[transition-state theory on HSE06-D3(BJ)//r2SCAN+rVV10] Cu native-oxide surrogate, Cu2O(100) with 5.6 bridging OH per square nanometer, reaction HfCl4 → HfCl3* + Cl* (with one of the surface's OH pulled off it and onto the Hf), 1.43 nm² cell, gas at 10 Pa (remark: r2SCAN+rVV10 missed its lab check on sticking probabilities; a lower path may exist; the product can fall back, so it assumes a further step that takes 1 s): log₁₀ of the net reaction rate per surface site (s⁻¹) at 150 °C, side reactions ignored = 3.9, log₁₀ of the net reaction rate per surface site (s⁻¹) at 250 °C, side reactions ignored = 3.4, log₁₀ of the net reaction rate per surface site (s⁻¹) at 350 °C, side reactions ignored = 3.0, log₁₀ of the net reaction rate per surface site (s⁻¹) at 450 °C, side reactions ignored = 2.2
[DFT-HSE06] Si, complex formed by a H interstitial defect and a substitutional Ge dopant, charge 0, spin 1/2, about C3v symmetry, nucleus: H with 1 Si at 1.58 Å and 1 Ge at 1.71 Å, part of the defect, 1.71 Å from the atom with the most spin (remark: this charge is never the stable one; probably depends on the cell's size): isotropic ¹H HFCC a_iso = -40.1 MHz, T(¹H) (A∥ = A_iso + 2T) = 9.80 MHz, N↑ − N↓ in the atom's Voronoi cell = 0.061 electrons, local s-channel spin population (PAW-sphere projection) = -0.010 electrons, p contribution to the site's PAW-sphere spin magnetisation = 0.006 electrons
[r2SCAN + T-matrix and Boltzmann transport] ZnInGaO4 in #160, As substituting for In, ordered model, neutral, averaged over directions (remark: this method missed its lab check; the real, disordered material conducts heat much less well): 300 K lattice thermal conductivity at a defect density of 1E17 cm-3 = 24.8 W/m-K, lattice thermal conductivity at 300 K for a defect concentration of 1 × 10¹⁸ cm⁻³ = 24.7 W/m-K, phononic thermal conductivity at 300 K with 1 × 10¹⁹ defects per cubic centimetre = 24.1 W/m-K, k_ph (300 K, defect conc. 1e20 cm⁻³) = 20.7 W/m-K, lattice part of the thermal conductivity at 300 K with 1 × 10²¹ defects per cm³ = 13.2 W/m-K
[transition-state theory on optB88-vdW//r2SCAN+rVV10] a-SiO2 (4.1 OH/nm²), reaction C2H6ClOSi* + H* → C2H7ClOSi at a full inhibitor layer of dichlorodimethylsilane (bound by SiMe2Cl2 + H* → SiC2H6Cl* + HCl; 2.8 per nm²), 1.45 nm² cell (remark: r2SCAN+rVV10 missed its lab check on layers' densities and losses; one patch of a glass that a learned potential made; the slab has a lower form): Arrhenius activation energy for the forward reaction (250 °C) = 1.75 eV, log10 of the forward rate coefficient in s⁻¹ at 250 °C = -4.3, log10 of the back-reaction rate constant in s⁻¹ at 250 °C = 11.5, −k_B d ln k_des/d(1/T) of the gaseous product at 250 °C = 0.66 eV, log10(k_des/s⁻¹) of the gaseous product at 250 °C = 11.1
[PBE0-D3(BJ)/SMD//B3LYP-D4] Si–Si bond cleavage by aqueous HF2⁻ at the (100)-like SiH(OH)-Si edge site of the H-terminated Si10 cage cluster, 3 further explicit waters, etchant at 1 mol/L, associative path (remark: this method missed its lab check; the vibrations don't confirm a saddle): G_rel of the second TS (Si–Si bond rupture, 25 °C, zero at the isolated reactants) = 61.3 kJ/mol
[DFT-r2SCAN] As_Si substitution at the CSL Σ5 (210)[001] symmetric tilt boundary in CaF2-structured NiSi2, substituting on the most open Si site, one solute atom per 1.30 nm² (remark: not checked against measurements): E_seg relative to a substitutional site in bulk NiSi2 (negative if bound) = -0.70 eV
[vdW-DF2] trifluoroacetylacetone (enol) adsorbed on bare Ru(0001), coverage 0.99 per nm², intact (remark: the same calculation in r2SCAN+rVV10 missed its lab check): E_ads (negative for stable adsorption) = -0.96 eV
[rev-vdW-DF2//r2SCAN+rVV10] Si(nPr)Cl3 adsorbed on hydroxylated anatase TiO2(001), with 4.7 terminal OH per nm², coverage 0.78 per nm², intact (remark: not checked against measurements; the real surface's reconstruction is left out): E_ads (negative for stable adsorption) = -0.51 eV
[rev-vdW-DF2//r2SCAN+rVV10] clean (100)-oriented TiN surface, trimethylamine adsorbed, 1.16 nm² cell (remark: not checked against measurements): adsorption energy of the intact molecule, negative when bound = -0.97 eV
[DFT-r2SCAN] monoclinic ZrO2 in P21/c, Pd on Zr's site, in its lowest form at each charge (remark: the supercell may bias an open shell's anisotropy; not checked against measurements): P_min (q = -1, E_F at VBM), lowest principal value of the elastic dipole tensor P_ij (P > 0 for expansion) = -1.9 eV, middle eigenvalue of the elastic dipole tensor, charge state -1, E_F at the valence band maximum (positive for lattice expansion) = 3.6 eV, most positive principal value of the elastic dipole tensor for charge state -1, Fermi level pinned at the VBM (positive for an expansive defect) = 7.4 eV
[TASK on r2SCAN+rVV10 geometries] (001)-oriented SrRuO3/P4mm-BaTiO3/SrRuO3 heterostructure with RuO2-terminated electrodes under short-circuit boundary conditions, 17 cation planes thick, ending in BaO, cubic perovskite SrRuO3 strained to fit the film, abrupt single-domain model (remark: the same calculation in r2SCAN+rVV10 missed its lab check; sensitive to spin; includes any change in the interface's bonding): ferroelectric modulation of the electron barrier height (polarisation away from minus towards the electrode) = 0.84 eV
[DFT-r2SCAN] N interstitial at the (112)[1-10] symmetric tilt GB in C11b WSi2, most stable interstitial site, one solute atom per 0.82 nm² (remark: not checked against measurements): segregation energy relative to an interstitial site in bulk WSi2 (negative = favourable) = -1.55 eV